DFT results

Within HSE06 ΔSCF on r2SCAN+rVV10 geometries, a C atom (in a molecule with no bond to the surface; bonded to 2 H, C and Si) of intact adsorbed (3-aminopropyl)triethoxysilane on β-Si3N4(0001) with 6.0 NH2 and 6.0 NH per nm² (coverage 0.67 per nm²) (remark: not checked against measurements) is found to have a core-level C 1s binding-energy shift (relative to C bonded to 2 H, C and Si in gaseous APTES) of -0.67 eV.